First-principles data

Cl substituting for Ru at the Σ7 (321)[-111] symmetric tilt grain boundary in CsCl-type RuAl, 1.0 solute atoms per nm² by DFT-r2SCAN (remark: not checked against measurements) → segregation energy from the same sort of site in bulk RuAl (negative if bound) at the most stable site -1.64 eV